DFT results

NiAgTe2 in #166, neutral native Ni interstitial, 28-atom supercell; r²SCAN+rVV10; density of states within about 0.4 eV of the Fermi level 0.547 states/eV per atom
L21 AlCu2Ti, substitutional Sb on the Cu site, 1 out of 16; DFT-r2SCAN; density of states within about 0.4 eV of the Fermi level 0.471 states/eV per atom
Ti2AlC MAX phase in P63/mmc, Li substituting for Al, 1 in 8; DFT-PBEsol; density of states within about 0.4 eV of the Fermi level 0.503 states/eV per atom
Hf8Si in #139, substitutional Zr on the Hf site (next to 10 Hf and 2 Si), 1 out of 24; optB86b-vdW; density of states within about 0.4 eV of the Fermi level 1.020 states/eV per atom
AlRh4La2Ge3 in #115, neutral Ge monovacancy (4-fold site), 30-atom supercell; vdW-DF-cx; density of states within about 0.4 eV of the Fermi level 0.534 states/eV per atom
ScCaS2 in #166, neutral Sc monovacancy, 28-atom supercell; DFT-HSE06; density of states within about 0.4 eV of the Fermi level 0.287 states/eV per atom
Rh2MgSi in #123, substitutional Zn on the Mg site, 1 out of 8; r²SCAN+SOC; density of states within about 0.4 eV of the Fermi level 0.329 states/eV per atom
Zr5Ge3 in #193, substitutional Sb on the Ge site, 1 out of 12; DFT-r2SCAN; density of states within about 0.4 eV of the Fermi level 0.518 states/eV per atom